[r2SCAN ΔSCF] amorphous oxide with a metal composition of In:Ga:Zn = 2:1:3, In atom (neighbours O at 2.04, 2.05, 2.20, 2.24 and 2.34 Å; nearest metal In at 3.21 Å; 2.52 Å from the defect) at an O vacancy (charge +2; the missing O was bonded to 2 In and 2 Zn; nearest metals Zn at 2.5 Å, Zn at 2.5 Å, In at 2.5 Å, In at 3.0 Å and Zn at 3.1 Å) (remark: not checked against measurements; a learned potential made the glass; without the cell's charged background, about 0.2 eV higher per unit of positive charge): XPS chemical shift ΔE_b of the In 3d level relative to its mean in the defect-free film = 0.51 eV
[LAK ΔSCF on r2SCAN geometries] amorphous InGaZnO₄ with a low mass density of 4.75 g cm⁻³, In atom (with a share of the trapped electrons; neighbours O at 2.13 and 2.42 Å; nearest metal Zn at 3.34 Å; 2.55 Å from the defect) at interstitial H (charge -1; as a hydroxyl; nearest metals Zn at 2.4 Å, In at 2.6 Å, In at 2.6 Å, In at 2.9 Å and Zn at 3.2 Å) (remark: not checked against measurements; a learned potential made the glass; it may ionize in a larger cell; metals trap two of the electrons, and in HSE06 such forms are almost never as stable as charge +1; without the cell's charged background, about 0.2 eV higher per unit of positive charge): XPS chemical shift ΔE_b of the In 3d level relative to its mean in the defect-free film = -0.48 eV
[LAK ΔSCF on r2SCAN geometries] In₂O₃ with an amorphous structure, In atom (with a share of the trapped electrons; neighbours O at 2.07, 2.08 and 2.16 Å; nearest metal In at 3.05 Å; 1.76 Å from the defect) at an O vacancy (charge 0; the missing O was bonded to 4 In; nearest metals In at 1.8 Å, In at 2.2 Å, In at 2.9 Å, In at 3.0 Å and In at 3.1 Å) (remark: not checked against measurements; a learned potential made the glass; it may ionize in a larger cell; includes a lasting rearrangement of the glass): XPS chemical shift ΔE_b of the In 3d level relative to its mean in the defect-free film = -0.94 eV
[HSE06 ΔSCF on r2SCAN geometries] amorphous oxide with a metal composition of In:Ga:Zn = 2:1:1, In atom (with a share of the trapped electrons; neighbours O at 2.09, 2.13, 2.21 and 2.22 Å; nearest metal In at 2.84 Å; 2.54 Å from the defect) at interstitial H (charge -1; as a hydroxyl; nearest metals Ga at 2.4 Å, In at 2.5 Å, In at 2.6 Å, Zn at 2.7 Å and In at 3.0 Å) (remark: not checked against measurements; a learned potential made the glass; it may ionize in a larger cell; metals trap two of the electrons, and in HSE06 such forms are almost never as stable as charge +1; without the cell's charged background, about 0.2 eV higher per unit of positive charge): XPS chemical shift ΔE_b of the In 3d level relative to its mean in the defect-free film = -0.18 eV
[HSE06 ΔSCF on r2SCAN geometries] amorphous oxide with a metal composition of In:Ga:Zn = 3:1:1, random atom, no defects (remark: not checked against measurements; a learned potential made the glass): avg. ΔBE(In 3d) (8 sites, vs. mean In BE of the defect-free film) = 0.00 eV, lowest In 3d core-level shift among 8 sites, relative to the mean In 3d binding energy of the defect-free film = -0.37 eV, highest In 3d core-level shift among 8 sites, relative to the mean In 3d binding energy of the defect-free film = 0.46 eV, In 3d XPS BE shift variability between sites (1 SD, n = 8) = 0.30 eV, average In 3d chemical shift for indium bonded to 5 O (4 sites, relative to the mean indium binding energy in the defect-free film) = 0.16 eV, average In 3d chemical shift for indium bonded to 6 O (4 sites, relative to the mean indium binding energy in the defect-free film) = -0.15 eV
[LAK ΔSCF on r2SCAN geometries] amorphous oxide with a metal composition of In:Ga:Zn = 2:2:1, In atom (neighbours O at 2.10, 2.11, 2.13, 2.14 and 2.28 Å; nearest metal Zn at 3.10 Å; 3.76 Å from the defect) at interstitial H (charge +1; as a hydroxyl; nearest metals Ga at 2.3 Å, Ga at 2.5 Å, Ga at 2.6 Å, In at 2.7 Å and In at 3.5 Å) (remark: not checked against measurements; a learned potential made the glass; includes a lasting rearrangement of the glass; without the cell's charged background, about 0.2 eV higher per unit of positive charge): XPS chemical shift ΔE_b of the In 3d level relative to its mean in the defect-free film = 0.09 eV
[r2SCAN ΔSCF] amorphous oxide with a metal composition of In:Ga:Zn = 1:3:2, In atom (with a share of the trapped electrons; neighbours O at 2.07, 2.11, 2.14 and 2.50 Å; nearest metal Ga at 2.78 Å; 1.57 Å from the defect) at an O vacancy (charge 0; the missing O was bonded to 2 In and 1 Ga; nearest metals In at 1.6 Å, Ga at 1.9 Å, In at 2.0 Å, Ga at 3.2 Å and Ga at 3.2 Å) (remark: not checked against measurements; a learned potential made the glass): XPS chemical shift ΔE_b of the In 3d level relative to its mean in the defect-free film = -0.20 eV